Task: estimate the HISS result for N substituting for O near the interface of SiO<sub>2</sub> on Si<sub>3</sub>N<sub>4</sub> (distance to interface 2 = 1.4 Å, in a-SiO<sub>2</sub>, Si coordination number 2) (remark: one site in one model; the same calculation in HSE06 missed its lab check).
Answer: transition level above valence band of amorphous Si3N4 (+1/0) 0.50 eV and transition level above valence band of amorphous Si3N4 (0/-1) 1.77 eV